Calculated properties

crystal, symmetry, method, fraction of incident solar radiation absorbed by a flat surface [%], plasmonic FOM (−Re ε/Im ε) at 1064 nm, spectral reflectance at 1064 nm [%], visible light transmittance of a film 10 nm thick [%], 1064 nm reflectivity contrast between light polarizations [points], intermediate-to-maximum principal plasma frequency ratio
Zr6RuTe2, "P-62m, No. 189", r2SCAN+rVV10, 42, 0.00, 60, 21, 8, 0.41